Computed values

r²SCAN+rVV10 gives the reaction W-O + H2O → W-OH + H-O of one molecule with one W-O bond in amorphous WO3 (at one 1.83 Å bond picked as typical, with the attacked W bonded to 6 O, and the leaving O to 2 W at an angle of 112° to the bond, with the molecule beside it, before it reacts) (remark: a learned potential made the glass; other bonds change too; its cells are open ones, with large voids) a Bader charge of the attacked W of 2.99 e, a Bader charge of the leaving O of -1.07 e, a Bader charge of the molecule's O of -1.31 e and a Bader charge of the transferred H of 0.70 e.